First-principles data

r2SCAN molecular dynamics predicts that the recoil ejection of Si(OH) from the surface of α-quartz SiO2(10-10) with 7.6 vicinal silanols per nm² (single trajectory, 26.13 eV kick to the whole Si(OH) group along the outward normal (3 Si-O surface bonds, Si 1.35 Å below the topmost atom), 1.31 nm² cell at 0 K, fragment taken as the kicked atoms with the ligands they carried, less any lost on the way) has an elevation gain of the departing fragment at 5.13 fs of 0.53 Å, an elevation gain of the departing fragment at 10.42 fs of 1.03 Å, an elevation gain of the departing fragment at 17.06 fs of 1.57 Å, an elevation gain of the departing fragment at 23.34 fs of 2.01 Å, an elevation gain of the departing fragment at 32.02 fs of 2.52 Å and an elevation gain of the departing fragment at 42.38 fs of 3.01 Å.
r2SCAN molecular dynamics gives the recoil ejection of HfF from the surface of OH-covered amorphous HfO2 (6.7 nm⁻²) whose OH was then replaced by F at 5.0 nm⁻² (17.33 eV kick of the HfF group as a whole away from the surface along its normal, attached through 3 Hf-O and 2 Hf-F bonds, Hf 1.91 Å below the topmost atom, 1.19 nm² cell at 0 K, one trajectory, fragment = kicked atoms with any co-departing ligands, minus dropped ones) (remark: a learned potential made the glass) an elevation gain of the departing fragment at 13.3 fs of 0.54 Å, an elevation gain of the departing fragment at 26.8 fs of 1.03 Å, an elevation gain of the departing fragment at 41.8 fs of 1.50 Å, an elevation gain of the departing fragment at 64.3 fs of 2.02 Å, an elevation gain of the departing fragment at 94.3 fs of 2.51 Å and an elevation gain of the departing fragment at 130.3 fs of 3.00 Å.
r2SCAN molecular dynamics predicts that the recoil ejection of SiO2 from the surface of Si0.5Ge0.5(100)-(2×1) with one H per dimer atom plus 1.6 additional O per nm² (kick along the outward normal to the group SiO2 as a whole with ligands that it shared with its neighbours, which has 1 Si-Si, 1 Si-Ge and 2 O-Si bonds to the surface and whose Si lies 2.70 Å below the highest atom, 1.22 nm² cell at 0 K, one trajectory after a recoil of 13.35 eV, the departing fragment being the kicked atoms with any ligands that hung on them, less any that have broken away) has an elevation gain of the departing fragment at 102.41 fs of 3.53 Å, an elevation gain of the departing fragment at 127.91 fs of 4.01 Å, an elevation gain of the departing fragment at 160.91 fs of 4.51 Å, an elevation gain of the departing fragment at 220.91 fs of 6.42 Å, an elevation gain of the departing fragment at 222.41 fs of 6.44 Å and an elevation gain of the departing fragment at 223.91 fs of 6.47 Å.